* hydrogen-passivated (2×1) reconstruction of the silicon (001) surface, outside the reaction site, reaction Br* + H* → HBr(g) (recombinative desorption) at neighbouring atoms of two dimers in one row (Ge-Br and Ge-H), 2.36 nm² supercell: RPBE//r²SCAN+rVV10 (remark: not checked against measurements) energy change of reaction, final state = separated products 2.07 eV
* (010)-oriented YF₃ surface, reaction YCl* + 2 F* → Y vacancy + YF2Cl(g) at a top Y atom (originally bonded to 8 F), 1.66 nm² supercell: r²SCAN+rVV10 (remark: not checked against measurements) desorption energy of the volatile etch product 6.45 eV
* interstitial C inside the layer in free-standing monolayer InSe: HSE06 (remark: the same atoms are lower as another defect; not checked against measurements) formation energy when neutral (from graphite) 4.78 eV
* F-decorated O vacancy near the interface of amorphous HfO₂ on amorphous InGaZnO₄, a-HfO₂ side of interface 1, d = 5.7 Å: r²SCAN (remark: one site in one model; a lower structure may be missing; not checked against measurements) energy change on passivation, atoms exchanged with F₂ molecules, Fermi level at midgap of amorphous InGaZnO₄ (negative if exothermic) -3.10 eV, passivation reaction energy with HF as source and 1/2 H₂ as by-product, E_F at mid-gap of amorphous InGaZnO₄ (negative if exothermic) -0.28 eV
* a-InGaZnO (In:Ga:Zn = 1:4:1), Ga atom (bonded to 5 O at 1.84 to 2.00 Å), pristine structure from quench run 2: r²SCAN with semicore states (remark: such values missed their lab check; a learned potential made the glass) gallium-71 quadrupolar coupling C_Q 16.5 MHz
* amorphous InGaZnO4 of low density (5.53 g/cm³), Ga atom (bonded to 4 O; to 5 O without the defect; 2.50 Å from the defect) at an O vacancy (charge +2; the missing O was bonded to 2 In and 2 Ga; nearest metals In at 2.3 Å, Ga at 2.5 Å, In at 2.6 Å, Ga at 3.0 Å and Ga at 3.3 Å): LAK on r²SCAN geometries (remark: such values missed their lab check; a learned potential made the glass) gallium-71 quadrupolar coupling C_Q -22.1 MHz
* hcp Ru (0001) facet carrying one Cl adatom per cell, slab cell with in-plane area A = 101 Å^2: r²SCAN + Boltzmann transport (remark: this method missed its lab check) non-specularity 1 − p of electron scattering (0 if specular) 0.161, (ρ − ρ_bulk)·d per surface of a thick film 1.15 μΩ cm nm, cross section for diffuse scattering per defect 12.8 Å², increase in ρt over the clean surface, normalized to 1 defect per nm² 0.92 μΩ cm nm
* vanadium(IV) fluoride [P2₁/c, #14]: RPBE//rev-vdW-DF2 (remark: has imaginary modes; open d shells are described poorly without a U; on a k-mesh that can miss the band edges) calculated electronic band gap 0.95 eV
* niobium mononitride [P6̄m2, #187], Si incorporated on the N sublattice (Si_N): r²SCAN q_Bader(Si) -0.59 e, local magnetic moment on Si 0.0 Bohr magnetons, relaxation volume 11.7 Å3, shortest Si-Nb interatomic distance 2.35 Å, shortest Si-N interatomic distance 2.93 Å
* fluorosilicate glass (SiOF) with 7% F (modelled as Si36F8O68), reaction Si-O + HF → Si-F + H-O of one molecule with one Si-O bond, at one 1.62 Å bond picked as typical, with the attacked Si bonded to 4 O, and the leaving O to 2 Si at an angle of 150° to the bond: rev-vdW-DF2 on r²SCAN+rVV10 geometries (remark: not checked against measurements; the glass is a bond-switching model) initial-state energy (molecule next to the bond) referenced to the free gas and the bare glass -0.22 eV
* S substituting for Si at the Σ9 (221)[1-10] symmetric tilt grain boundary in fluorite CoSi2, number of solute atoms per unit GB area = 0.79 nm⁻²: PBEsol + Landauer transport (remark: the same calculation in r2SCAN missed its lab check on pure metals' clean boundaries; may not be converged) ΔRA relative to the clean boundary -0.070 fΩ m², specific resistance 1.82 fΩ m², 1 − T̄ (T̄ = mean electron transmission probability) 59.9 %, Landauer conductance per unit area 0.3289 ×10¹⁵ S/m²
* amorphous Si3N4 with 4.3 NH2 and 4.3 NH per nm², reaction [C6H5O]* + MoO2Cl2 → Cl* + [C6H5O]MoO2Cl at a full inhibitor layer of phenol (bound by phenol → C6H5O* + H*; 1.7 per nm²), 1.16 nm² cell, gas at 10 Pa: transition-state theory on optB88-vdW//r²SCAN+rVV10 (remark: not checked against measurements; its edge-sharing tetrahedra may be unusually reactive; one patch of a glass that a learned potential made; the slab has a lower form; with estimated vibrations) log10 k_fwd (k_fwd in s⁻¹, adsorbed reactant) at 400 °C -2.3
* diamond cubic elemental silicon [Fd3̄m, #227], F–Sn defect pair (Fᵢ–Sn_Si), charge 0, spin 1/2, about Cs symmetry, nucleus: Si with 4 Si at 2.36 Å, 4.45 Å from the atom with the most spin, mean of 3 alike: PBEsol on HSE06 geometries (remark: this charge is never the stable one; probably depends on the cell's size) Voronoi spin population of the atom 0.006 electrons
* reaction Ta(N(CH3)2)2* → Ta(CH3NCH2)(N(CH3)2)* + H* on Si-terminated TaSi2(10-12): harmonic transition-state theory on r²SCAN+rVV10//rev-vdW-DF2 (remark: the same calculation in rev-vdW-DF2 missed its lab check on barriers; the barrier may be too low, as DFT didn't follow the whole path) lg(k_fwd/s⁻¹) at 200 °C 0.4, lg(k_fwd/s⁻¹) at 300 °C 2.5, lg(k_fwd/s⁻¹) at 400 °C 4.0, log10(k_rev/s⁻¹) at 300 °C, per site at unit coverages 2.2
* gas-phase reaction Mo(PF3)6 → Mo(PF3)5 + PF3: rev-vdW-DF2//PBE0-D3(BJ) (remark: the same calculation in ωB97M-V missed its lab check) molar reaction enthalpy at 298 K 161.9 kJ mol⁻¹
* isolated C⁰–Fe⁰ atom pair, lowest state found, E(AB) − E(A) − E(B): scalar-relativistic LDA (remark: not checked against measurements) pair potential V(r) at r = 0.1 Å 11108.7 eV, pair potential V(r) at r = 0.125 Å 7743.3 eV, pair potential V(r) at r = 0.15 Å 5643.8 eV, pair potential V(r) at r = 0.2 Å 3232.5 eV, pair potential V(r) at r = 0.25 Å 1987.0 eV, pair potential V(r) at r = 0.3 Å 1297.5 eV
* reaction C2H2* → 2 CH* on Mo/N-terminated β-Mo2N(001): rev-vdW-DF2 r‡(C–C), breaking bond 1.88 Å, modulus of the imaginary harmonic frequency of the transition structure on a rigid slab 372 cm⁻¹, q_Bader(ads) at the TS -1.16 e, zero-point energy correction to the forward activation energy -0.04 eV
* hexafluorobutadiene adsorbed on amorphous Al2O3 with 7.2 F per nm², undissociated, 0.90 molecules/nm²: ωB97M-V//r²SCAN+rVV10 (remark: not checked against measurements; one small patch, and a learned potential made the glass; the surface is metastable, as it has a lower form) binding energy to the surface (negative if bound) -0.92 eV
* gallium-doped Al₀.₆₇Sc₀.₃₃N, hexagonal BN-like polymorph with planarity enforced, 16.7% cation-site doping, epitaxially strained to the (0001) plane of the wurtzite phase at -2% biaxial strain, single Al₂₄Sc₁₆Ga₈N₄₈ SQS: r²SCAN+rVV10 CN_eff(Al) 3.2, mean bond length at Al sites 1.802 Å, CN_eff(Sc) 4.0, mean bond length at Sc sites 2.010 Å, CN_eff(Ga) 3.1, mean bond length at Ga sites 1.828 Å
* diplatinum silicide (001) surface [I4/mmm, #139], outer planes as cut: Pt2/Si/Pt2/Si at depths of 0.0/1.5/3.0/4.5 Å, axes: 4.0 × 4.0 × 6.0 Å: RPBE//rev-vdW-DF2 (remark: not checked against measurements) surface energy γ (at mid-range chemical potentials) 1.50 J/m2
* 4H-SiC [P63mc], Cl on C's site next to a vacancy of Si, 4H polytype, charge 0, spin 1/2, on the hexagonal site of C and the quasi-cubic site of Si, about C1 symmetry, nucleus: Si with 4 C at 1.83 to 1.90 Å, 1.83 Å from the atom with the most spin: r²SCAN on HSE06 geometries Voronoi spin population of the atom 0.004 electrons
* B3 aluminium arsenide, As antisite on the Al site (As_Al), most stable configuration of each charge state: DD-r²SCAN (remark: not checked against measurements) principal value of the isotropic elastic dipole tensor, P, for q = +2 and E_F = E_VBM (positive = expansive) 1.1 eV
* CaF2 [Fm-3m], O on F's site next to interstitial H, charge 0: r²SCAN ⟨q_Bader⟩ over 3 Ca atoms at 2.3 Å from the defect centre 1.68 e, ⟨q_Bader⟩ over 3 F atoms at 2.5 Å from the defect centre -0.85 e, QTAIM charge of a single Ca atom 2.9 Å away from the defect centre 1.70 e, ⟨q_Bader⟩ over 3 F atoms at 3.1 Å from the defect centre -0.84 e, ⟨q_Bader⟩ over 3 F atoms at 3.4 Å from the defect centre -0.85 e, QTAIM charge of a single Ca atom 4.0 Å away from the defect centre 1.69 e
* reaction Mo(CH2CHCH2)Cp(CO)2* + H* → Mo(CH2CHCH2)(CO)2* + CpH* on Mo(110): harmonic transition-state theory on r²SCAN+rVV10//rev-vdW-DF2 (remark: the same calculation in rev-vdW-DF2 missed its lab check on barriers; only an estimate, as no saddle converged) log10(k_f/s⁻¹) at 200 °C, per site at unit coverages -19.1, log10(k_f/s⁻¹) at 300 °C, per site at unit coverages -13.3, log10(k_f/s⁻¹) at 400 °C, per site at unit coverages -9.2, log10(k_rev/s⁻¹) at 300 °C, per site at unit coverages -12.3
* Si₄₀O₄₀N₁₈C₁₀H₁₄ model of amorphous SiOCN with 11 at.% hydrogen, reaction Si-N + H2O → Si-OH + H-N of one molecule with one Si-N bond, for one typical Si–N bond of length 1.76 Å, Si bound to 2 O and 2 N, departing N bound to 3 Si, Si–N–Si angles of 119° and 124° to this bond: r²SCAN+rVV10 (remark: barely checked against measurements; the glass is a bond-switching model; probably about 0.2 eV too low, to judge by coupled cluster on molecules; includes a lasting rearrangement of the glass) ΔE‡ (relative to the separated gas molecule and glass) 1.37 eV
* F⁻ + SiHClI⁺ ion-pair channel of gas-phase SiHFClI under electron impact: CCSD(T)//ωB97X-D3(BJ) (remark: not checked against measurements) 0 K thermochemical threshold energy 10.70 eV
* Cl_Ti in C49-TiSi₂(021) (Si termination, site depth 4.2 Å), axes a < c < b, Cl relaxes off the site: rev-vdW-DF2 (remark: the real surface would probably be partly covered by its own adatoms) Cl z-coordinate relative to the top atoms of the clean slab (positive towards vacuum) -4.42 Å, deviation of the chlorine atom from the regular lattice position 0.89 Å, closest chlorine–silicon contact distance 2.39 Å, partial charge on Cl from Bader analysis -0.92 e, largest atomic displacement in the host lattice 0.47 Å
* SbH(NCO)⁻ + H dissociation channel of electron attachment to an isolated SbH₂(NCO) molecule: CCSD(T)//ωB97X-D3(BJ) (remark: not checked against measurements) 0 K thermochemical threshold energy 0.87 eV
* gas-to-solid reaction forming one NbSi₂(s) from NbCl₅(g) and 13/12 Si₃H₈(g), with 5/4 SiCl₄(g) and 13/3 H₂(g) as by-products: RPBE//rev-vdW-DF2 (remark: this method missed its lab check, putting depositions too far uphill) ΔE_elec of reaction -1.96 eV, Gibbs free energy change at 200 °C for gaseous reactants and products each at 1 bar -3.57 eV, Gibbs free energy change at 300 °C for gaseous reactants and products each at 1 bar -3.87 eV, Gibbs free energy change at 400 °C for gaseous reactants and products each at 1 bar -4.17 eV
* barium titanium oxide [P4mm, #99], tetragonal perovskite structure, in tension along [001], other stresses relaxed: r²SCAN (remark: in r2SCAN the structure is unstable, or nearly so, even before it's strained; the structure may change to another form before the highest stress) relative change in volume ΔV/V_0 under 27.5% tensile strain 15.1 %, relative change in volume ΔV/V_0 under 30% tensile strain 16.3 %, relative change in volume ΔV/V_0 under 32.5% tensile strain 17.6 %, relative change in volume ΔV/V_0 under 35% tensile strain 18.9 %, relative change in volume ΔV/V_0 under 37.5% tensile strain 20.3 %, relative change in volume ΔV/V_0 under 40% tensile strain 21.6 %
* V_Ga–2H near the a-HfO₂/a-InGa₃Zn₂O₈ interface, a-InGa₃Zn₂O₈ side of interface 1, d = 3.0 Å: HSE06 (remark: one site in one model; includes a wider rearrangement of the stack; the passivant doesn't stay bonded at the defect; an unsure charge correction; not checked against measurements) binding energy, positive = bound, referenced to 2 separate H interstitial atoms 4.9 Å into the amorphous InGa₃Zn₂O₈, at E_F = E_mid(a-InGa₃Zn₂O₈) 0.10 eV
* H/Al₃Ta(110) (Al-terminated surface), 1.4 hydrogen atoms per square nanometre, energetically most favourable site: BEEF-vdW on rescaled rev-vdW-DF2 geometries (remark: the same calculation in rev-vdW-DF2 missed its lab check on pure metals) adsorption energy of H relative to ½ H₂(g) (negative = exothermic) 0.13 eV